Calculations on a two-dimensional crystal of MoNbTe4 (on the lattice of MoReTe4) with GGA-PBE yield a work function φ of 4.90 eV. With GGA-PBEsol, we obtain for a two-dimensional crystal of HfS4V (-0.8% uniaxial strain in its plane, at right angles to a shortest lattice vector) a work function φ of 5.75 eV. With GGA-PBEsol, we obtain for a two-dimensional crystal of MoTe4Ti (+2% uniaxial strain along a shortest lattice vector) (remark: doubtful) a work function φ of 5.02 eV. With BLYP, we obtain for a two-dimensional crystal of molybdenum ditelluride a work function φ of 4.46 eV. With r²SCAN, we obtain for a two-dimensional crystal of SeSnTe (on the lattice of WSeTe) (remark: doubtful) a work function φ of 5.56 eV. Calculations on a two-dimensional crystal of nickel(II) telluride (+1.2% biaxial strain in its plane) with LDA yield a work function φ of 4.54 eV. With r²SCAN, we obtain for a sheet of NbSSe (+1.5% uniaxial strain in its plane, at right angles to a shortest lattice vector, other dimensions held) (remark: doubtful) a work function φ of 5.83 eV. With HSE, we obtain for a sheet of TiSnSSe3 a work function φ of 5.95 eV. Calculations on a two-dimensional crystal of ReTe4W with GGA-PBE yield a work function φ of 4.36 eV. Calculations on a sheet of TaSe2 (+1.5% uniaxial strain along a shortest lattice vector) with r²SCAN yield a work function φ of 5.56 eV. With HSEsol, we obtain for a sheet of WTiSe4 (remark: doubtful: this k-mesh is coarse for a metal) a work function φ of 5.88 eV. Calculations on a two-dimensional crystal of HfMoTe4 (+1.6% biaxial strain in its plane) with PW91 (remark: doubtful: the cells may differ in a second way, such as a distortion that only some of them made, so their differences needn't come from the stated change) yield a work function φ of 5.23 eV. With PBE+D3(BJ), we obtain for a sheet of W2Mo2STe7 (remark: doubtful) a work function φ of 4.39 eV. With HSE, we obtain for a two-dimensional crystal of SnTe4Zr (remark: doubtful: this k-mesh is coarse for a metal) a work function φ of 5.38 eV. Calculations on a sheet of Nb2W2MoS10 with HSE yield a work function φ of 6.11 eV. With GGA-PBEsol, we obtain for a two-dimensional crystal of ordered TiSe0.25S1.75 (-0.75% uniaxial strain along a shortest lattice vector) a work function φ of 5.66 eV. Calculations on a two-dimensional crystal of tungsten telluride (+3% uniaxial strain in its plane, at right angles to a shortest lattice vector, other dimensions held) with GGA-PBE yield a work function φ of 4.32 eV. With GGA-PBE, we obtain for a sheet of HfTaSe2Te2 (remark: doubtful) a work function φ of 4.35 eV. Calculations on a two-dimensional crystal of Ge2P2Te (-2.4% biaxial strain in its plane) with LDA yield a work function φ of 5.03 eV. Calculations on a two-dimensional crystal of Se4SnZr with LDA yield a work function φ of 5.97 eV. With LDA, we obtain for a two-dimensional crystal of CrGe2MoTe6 (-2% biaxial strain in its plane) a work function φ of 5.08 eV. Calculations on a two-dimensional crystal of Ga2Ge2S5 with vdW-DF yield a work function φ of 5.49 eV. With GGA-PBE, we obtain for a sheet of Cr2PbGeI2 (+0.5% biaxial strain in its plane) (remark: doubtful) a work function φ of 4.53 eV. Calculations on a two-dimensional crystal of Se3SiZn with r²SCAN (remark: doubtful) yield a work function φ of 5.30 eV.